Calculated properties

rhombohedral Ge2STe [No. 160], -0.75% biaxial strain in the (0001) plane by MACE-MPA-0 (machine-learned potential) (remark: doubtful: it relaxed to a cell whose proportions differ from the given one's by over 8%) → volume 24.8 Å³/atom